{"formula": "cyclo[CCHCHCHCHCH]* → cyclo[CCCHCHCHCH]* + H* on Pt(111)", "xc": "harmonic transition-state theory on rev-vdW-DF2", "remark": "this method missed its lab check on barriers", "log10 k_f(200 °C) in s⁻¹": 6.6, "log10 k_f(300 °C) in s⁻¹": 8.1, "log10 k_f(400 °C) in s⁻¹": 9.1, "log10 of the reverse rate constant in s⁻¹ at 300 °C, per site at unit coverages": 5.9}
{"formula": "H-terminated Ge(111) (one H per surface Ge atom)", "case": "band of the Ge-H stretch of GeH bonded to three Ge (5 modes per cell) at the reacting site before the step Ge-H* + SiMe3(NMe2) → Ge-SiMe3* + HNMe2, 1.2 nm² per periodic cell", "xc": "rev-vdW-DF2", "remark": "not checked against measurements", "out-of-plane IR intensity per cell [km/mol]": 120}
{"formula": "RuSi", "sg": "Pm-3m, #221", "case": "Sb_Ru center", "xc": "DFT (r2SCAN)", "Sb Bader charge [e]": 0.12, "magnetic moment on the Sb atom [μ_B]": 0, "defect relaxation volume [Å³]": 14.3, "nearest Sb–Si separation [angstrom]": 2.69, "nearest Sb–Ru separation [angstrom]": 2.92}
{"formula": "phosphorus vacancy near the interface of Al2O3 with the In-terminated (001) surface of InP", "case": "interface 1 (cation-terminated upper (001) face of InP under Al2O3), 2.0 Å into InP", "xc": "DFT (r2SCAN)", "remark": "one site in one model; a metastable level in HSE06; the same calculation in HSE06 missed its lab check", "+3/+2 CTL relative to the InP VBM [eV]": 0.24}
{"formula": "the reaction cyclo[C(CHCH3)CHCHCHCH]* → cyclo[C(CHCH2)CHCHCHCH]* + H* on Ni/Si-terminated NiSi(010) (axes b < a < c)", "xc": "RPBE//rev-vdW-DF2", "energy barrier for the surface reaction from the adsorbed initial state [eV]": 1.61, "transition-state energy referenced to the vapor-phase reactant [eV]": 0.12}
{"formula": "amorphous In-Zn oxide (In:Zn = 1:3)", "case": "10 O atoms (those within 4 Å of the defect) at an O vacancy holding one H (charge +1; as H on metal; the missing O was bonded to 1 In and 3 Zn; nearest metals Zn at 1.8 Å, In at 2.1 Å, Zn at 2.5 Å, Zn at 2.6 Å and Zn at 2.9 Å)", "xc": "DFT (r2SCAN)", "remark": "not checked against measurements; a learned potential made the glass; without the cell's charged background, about 0.2 eV higher per unit of positive charge", "mean initial-state chemical shift in O 1s binding energy with respect to the same sites in the defect-free host [eV]": 0.11}
{"formula": "Au", "sg": "Fm-3m, #225", "case": "free-standing 1.19 nm thick (111) film, thickness: 5 atomic layers, adsorbate: O (ordered, top side only), coverage: 6.8 atoms/nm²", "xc": "PBEsol on rescaled r²SCAN geometries", "remark": "not checked against measurements; partly reconstructed from the ideal cut", "E_ads per O atom (vs. ½ O2, negative = exothermic, ZPE excluded) [eV]": 0.17}
{"formula": "RhH(PF3)4(ads) → Rh(PF3)4(ads) + H(ads) on Rh(111) at an O precoverage of 7.6 nm⁻²", "case": "slab cell with a surface area of 1.57 nm²", "xc": "RPBE//rev-vdW-DF2", "remark": "the layer has a lower arrangement that the search missed; the search may have missed a lower arrangement of the layer", "transition-state energy referenced to the vapor-phase reactant [eV]": 1.98}
{"formula": "clean NiAl(110)", "case": "ordered monolayer of the carboxylic acid C12H24O2 (R-COOH → RCOO* + ½ H2, R = undecyl)", "xc": "BEEF-vdW on rev-vdW-DF2 geometries", "remark": "not checked against measurements; a small difference, which magnifies errors", "differential reaction energy per molecule from 3.46 to 4.33 molecules/nm² (negative = favorable) [eV]": -2.5}
{"formula": "V2AlC", "sg": "P63/mmc", "case": "interstitial Ag", "xc": "PBEsol on r²SCAN geometries", "remark": "not checked against measurements", "heat of solution of Ag from bulk silver [eV]": 3.73}
{"formula": "gas-phase ion-pair formation e⁻ + Hf(CF3)(NMe2)3 → Hf(NMe2)3⁺ + CF3⁻ + e⁻", "xc": "PBE0-D3(BJ)//ωB97X-D3(BJ)", "remark": "not checked against measurements", "0 K thermochemical limit for the reaction [eV]": 7.30}
{"formula": "4H-CSi", "case": "(F_i–V_Si) defect complex, 4H polytype, charge -3, Cs symmetry, local vibrational mode: the only one, mainly a stretch of C-F", "xc": "DFT (r2SCAN)", "remark": "may lie within the host's longitudinal optical band", "fractional contribution to the mode kinetic energy from a C neighbour 1.41 Å away from the F of the defect": 0.60, "mode kinetic energy fraction on the defect F": 0.37, "angle between the c axis and the displacement of the defect F atom [deg]": 69}